Simulation summary

Within RPBE ΔSCF on r²SCAN+rVV10 geometries, a C atom (in a molecule with no bond to the surface; bonded to 3 H and C; one of 2 alike) of intact adsorbed SiMe3(NEt2) on Ru(0001) slab with H adatoms in threefold fcc sites at full monolayer coverage (coverage = 0.99/nm2) (remark: its lab check passed, but had no case like this; at best metastable, as a reacted form is lower) is found to have a C 1s binding energy (referenced to the Fermi level, calibrated to one measured line) of 284.22 eV.

A C atom (bonded to 3 H and C; one of 2 alike) of intact adsorbed acetylacetone (enol) on clean In<sub>0.5</sub>Ga<sub>0.5</sub>As(110) (coverage = 0.69/nm2) was studied in PBEsol ΔSCF on r²SCAN+rVV10 geometries (remark: its lab check passed, but had no case like this; the alloy is an ordered stand-in; less sure, as electrons probably drifted into a level that the hole pulls down), where its C 1s binding energy (referenced to the vacuum level of the adsorbate-free surface, calibrated to one measured line) equals 290.26 eV.

A C atom (bonded to 3 H and Pt, and to Rh of the surface) of intact adsorbed Pt(MeCp)Me3 on pristine Rh(111) (coverage = 1.01/nm2) was studied in r²SCAN ΔSCF on r²SCAN+rVV10 geometries (remark: its lab check passed, but had no case like this; partly dissociated, with a bond stretched by over 18%), where its C 1s binding energy (referenced to the Fermi level, calibrated to one measured line) equals 283.33 eV.

A C atom (bonded to O and Co) of intact adsorbed CoCp(CO)2 on clean NiSi(010) (Pnma setting, b the shortest axis) (coverage = 0.89/nm2) was studied in RPBE ΔSCF on r²SCAN+rVV10 geometries (remark: its lab check passed, but had no case like this; the thin slab distorts; the surface is metastable, as it has a lower form; partly dissociated, with a bond stretched by over 18%), where its C 1s binding energy (referenced to the Fermi level, calibrated to one measured line) equals 285.71 eV.

Within PBEsol ΔSCF on r²SCAN+rVV10 geometries, a C atom (bonded to 3 H and C; C-C 1.51 Å; one of 2 alike) of intact adsorbed Ir(acac)3 on pristine Ir(111) (coverage = 0.63/nm2) (remark: its lab check passed, but had no case like this) is found to have a C 1s binding energy (referenced to the Fermi level, calibrated to one measured line) of 284.09 eV.

Within r²SCAN ΔSCF on r²SCAN+rVV10 geometries, a C atom (in C4H10AlO3; bonded to 3 H and C; one of 2 alike) of the adsorbed product of the step O-AlEt2* + O3 → O-AlEt(OOOEt)* (earlier: AlEt3 monomer binds at O-H and loses Et as C2H6) on α-cristobalite SiO<sub>2</sub>(101) surface with 4.9 single silanol groups per nm² (coverage = 0.61/nm2) (remark: its lab check passed, but had no case like this; the product may have lower forms) is found to have a C 1s binding energy (referenced to the vacuum level of the adsorbate-free surface, calibrated to one measured line) of 289.90 eV.

Within PBEsol ΔSCF on r²SCAN+rVV10 geometries, a C atom (in C4H13N2OTi; bonded to 3 H and N; C-N 1.47 Å; one of 2 alike) of the adsorbed product of the step O-Ti(NMe2)3* + H2O → O-Ti(NMe2)2(OH)* + HNMe2 (earlier: Ti(NMe2)4 binds at O-H and loses NMe2 as HNMe2) on a-Ta<sub>2</sub>O<sub>5</sub> (4.7 OH/nm²) (coverage = 0.79/nm2) (remark: its lab check passed, but had no case like this; one small patch, and a learned potential made the glass; the surface is metastable, as it has a lower form; the product may have lower forms) is found to have a C 1s binding energy (referenced to the vacuum level of the adsorbate-free surface, calibrated to one measured line) of 289.51 eV.

Within PBEsol ΔSCF on r²SCAN+rVV10 geometries, a C atom (bonded to H, 2 C and Ru; one of 7 alike) of intact adsorbed Ru(EtCp)2 on fluorinated m-HfO<sub>2</sub>(001) with 7.6 bridging F/nm² (coverage = 0.95/nm2) (remark: its lab check passed, but had no case like this; one of several forms of this termination; the surface is metastable, as it has a lower form) is found to have a C 1s binding energy (referenced to the vacuum level of the adsorbate-free surface, calibrated to one measured line) of 290.00 eV.